Calculated properties

At the r2SCAN meta-GGA level, Br<sub>4</sub>I<sub>2</sub>K<sub>2</sub>Te (space group I4/mmm, tetragonal) shows a calculated band gap of 1.73 eV.
At the PET-OMAD-S+D3(BJ) (machine-learned potential) level, InGeSbS (space group P3m1) shows a bulk modulus of 39 GPa.
According to DFT (PBEsol), the hafnium telluride Hf<sub>5</sub>Te (space group C2/m, monoclinic) (remark: without LO-TO splitting) has a highest zone-center phonon frequency of 147 cm-1.
According to DFT-LDA, Ag<sub>2</sub>GeMnS<sub>4</sub> (space group I-4, tetragonal) (remark: doubtful: it includes the strain energy of another functional's geometry) has a formation energy of -0.28 eV/atom.
According to MACE-MPA-0 (machine-learned potential), AuCl (space group I41/amd) (-1.5% biaxial strain in the (001) plane) has a volume of 28.8 Å³/atom.
At the r2SCAN meta-GGA level, the lead germanide PbGe<sub>13</sub> (space group I-4m2, tetragonal) shows a lowest optical phonon at the zone centre (negative if imaginary) of 32.85 cm⁻¹, a mean lattice thermal conductivity at 300 K of 17.06 W/(m K), a lattice thermal conductivity across the c axis at 300 K of 21.71 W/(m K) and a mean lattice thermal conductivity at 300 K with a single isotope of each element of 18.59 W/(m K).
According to SCAN, the Ir-Ga-Al compound Ir<sub>3</sub>Ga<sub>2</sub>Al (space group P4/mmm, tetragonal) has a formation energy of -0.66 eV/atom.
According to SevenNet-0 (machine-learned potential), GaLiSSe (space group I2<sub>1</sub>2<sub>1</sub>2<sub>1</sub>, orthorhombic) has a volume of 22.3 Å³/atom.
At the r2SCAN meta-GGA level, the Ir-Pd-Au-Zn compound Ir<sub>4</sub>PdAuZn<sub>6</sub> (space group I4/mmm, tetragonal) (remark: without LO-TO splitting) shows a highest zone-center phonon frequency of 236 cm-1.
At the DFT (PBEsol) level, the La-Zn-Al compound LaZnAl<sub>3</sub> (space group I-4m2, tetragonal) shows an elastic constant C33 of 132.3 GPa, an elastic constant C44 of 30.56 GPa, a Drude plasma energy (mean over directions) of 3.358 eV, a Drude plasma energy (in the basal plane) of 3.448 eV, a Drude plasma energy (along c) of 3.171 eV and a resistivity times mean free path, ρλ (mean over directions) of 26.28 10⁻¹⁶ Ω m².
According to PET-MAD-S 1.6 (machine-learned potential), CuNa<sub>5</sub>O<sub>2</sub>Te (space group P4/mmm, tetragonal) has a bulk modulus of 34 GPa.
According to r2SCAN+rVV10, BiS<sub>5</sub>SbSn<sub>2</sub> (space group R3m, rhombohedral) (remark: without LO-TO splitting) has a highest zone-center phonon frequency of 285 cm-1.